Simulation summary

Task: estimate the DFT (LDA) result for a (100)-oriented surface of MgGaAs in C2, no. 5 (7.4 Å thin film) (remark: doubtful: it includes the strain energy of another functional's geometry).
Answer: surface energy per unit area 0.6 J/m2

Q: What does DFT-PBEsol give for a (100)-oriented surface of K2LaReN4 in I-4, no. 82 (6.1 Å thin film)?
A: The surface energy per unit area is 0.2 J/m2.